DFT results

- O vacancy in the vicinity of the a-SiO2/a-La2O3 interface, 1.5 Å into the amorphous La2O3 from interface 2, at a site bonded to 4 La: HSE06 (remark: one site in one model; the glass itself may hold the carrier; a lower electronic state wasn't relaxed; the defect moves or rebonds away from this site; not converged with the cell's size; this method missed its lab check; includes rebonding) vertical trap level E_T − E_V(a-La2O3) for charge -1 → 0 3.12 eV, mass-weighted distortion ΔQ (0/-1) 8.3 amu^½ Å